Computed values

crystal	case	method	remark	solution energy (taking up α-cristobalite and giving off monoclinic HfO2) [eV per Si]
free-standing (100) slab of polar orthorhombic (Pca21) Hf₀.₅Zr₀.₅O₂ with 6 cation layers	polar axis c, Hf and Zr in alternate planes, 1×2 cell, bare, doped with 1 Si for Hf per 51 Å² cell, dopants in the outermost cation layer at the face with the lower vacuum level before doping	one-shot HSE06 on r2SCAN+rVV10 orbitals and geometries	not checked against measurements; the doped film is only metastable	0.165
a free-standing (001) film of 6 cation layers cut from polar orthorhombic (Pca21) HfO2	polar axis c, 1×2 cell, with 2 × (OH⁻ added on the positive face and H⁺ added on the negative face), doped with 1 Si for Hf per 52 Å² cell, dopants in the middle layers	r2SCAN on r2SCAN+rVV10 geometries	not checked against measurements	1.466